First-principles data

According to RPBE, Pd on Ti(0001) in pseudomorphic registry (remark: the same calculation in r2SCAN+rVV10 missed its lab check on wetting; the slab's magnetism may be an artefact) has a binding energy per atom of the first monolayer relative to free atoms (positive = bound) of 4.39 eV and an energy per atom for the first ML to go subsurface, under the outermost substrate layer of 0.63 eV. At the r²SCAN+rVV10 level, Pd on Rh(100) in pseudomorphic registry (remark: this method missed its lab check on wetting) shows a binding energy per atom of the first monolayer relative to free atoms (positive = bound) of 4.78 eV and an energy per atom for the first ML to go subsurface, under the outermost substrate layer of 0.58 eV. At the rev-vdW-DF2 level, Ni on W(100) in pseudomorphic registry (remark: the same calculation in r2SCAN+rVV10 missed its lab check on wetting; the program warned about an electronic state) shows a binding energy per atom of the first monolayer relative to free atoms (positive = bound) of 5.68 eV. According to DFT-PBEsol, pseudomorphic Pt on Rh(100) (remark: the same calculation in r2SCAN+rVV10 missed its lab check on wetting; the program warned about an electronic state) has a binding energy per atom of the first monolayer relative to free atoms (positive = bound) of 6.79 eV. At the RPBE level, Pd on Zn(0001) in pseudomorphic registry (remark: the same calculation in r2SCAN+rVV10 missed its lab check on wetting) shows a binding energy per atom of the first monolayer relative to free atoms (positive = bound) of 3.09 eV and an energy per atom for the first ML to go subsurface, under the outermost substrate layer of -0.41 eV. According to rev-vdW-DF2, Pt on Fe(100) in pseudomorphic registry (remark: the same calculation in r2SCAN+rVV10 missed its lab check on wetting; the program warned about an electronic state) has a binding energy per atom of the first monolayer relative to free atoms (positive = bound) of 6.61 eV. At the rev-vdW-DF2 level, V on Ir(110) in pseudomorphic registry (remark: the same calculation in r2SCAN+rVV10 missed its lab check on wetting; the program warned about an electronic state) shows a binding energy per atom of the first monolayer relative to free atoms (positive = bound) of 6.65 eV. According to rev-vdW-DF2, V on Ni(111) in pseudomorphic registry (remark: the same calculation in r2SCAN+rVV10 missed its lab check on wetting; the program warned about an electronic state) has a binding energy per atom of the first monolayer relative to free atoms (positive = bound) of 5.24 eV.